MACE-MPA-0 (machine-learned potential) predicts that Nb3Cr2Mo4 [P-3m1, trigonal] (in the Nb3W2Mo4 lattice) has an elastic stiffness constant C44 of 96.14 GPa, a Poisson's ratio (Hill) of 0.338, a polycrystalline P-wave velocity of 5.467 km s⁻¹, a transverse wave speed c_T in a polycrystalline solid of 2.703 km s⁻¹ and a Debye temperature (elastic) of 354.5 K.
r2SCAN predicts that MnGeSb2O8 [Cmmm, orthorhombic] (remark: not the ground state) has a heat of formation of -1.67 eV per atom.
r2SCAN predicts that BaNbN2O8 [P-3m1, trigonal] has a DOS near E_F (about ±0.4 eV) of 0.200 states/eV per atom.
PET-OMat-S (machine-learned potential) predicts that Ir2RhAl4 [R-3m, rhombohedral] (remark: without LO-TO splitting) has a highest Γ-point phonon frequency of 350 cm⁻¹.
BEEF-vdW predicts that Mg3Zn3S4Te2 [P3m1, trigonal] has a calculated smallest direct gap of 0.235 eV.
rVV10 gives C34H22S4 [C2/m, monoclinic] (at a pressure of 1 GPa) a direction-averaged hole mass m_h (harmonic mean) of 1.017 mₑ.
PET-OMat-S (machine-learned potential) predicts that Sc6Ru3Au2 [Immm] has a lowest optical phonon frequency at Γ (imaginary shown as negative) of 66.97 cm⁻¹.
LAK predicts that Na2MnTeO6 [R3, rhombohedral] (ferromagnetic) has a total magnetic moment per atom of 0.30 μ_B/atom.